ωB97M-V//ωB97X-D3(BJ) gives the gas-phase dissociative electron attachment e⁻ + InMe2(CH2tBu) → InMe(CH2tBu)⁻ + CH3 (remark: not checked against measurements) a thermochemical onset at 0 K of 1.42 eV.
r2SCAN-D4//ωB97X-D3(BJ) predicts that the gas-phase dissociative electron attachment e⁻ + BCl2(NMe2) → BCl(NMe2)⁻ + Cl (remark: not checked against measurements) has a thermochemical onset at 0 K of 4.65 eV.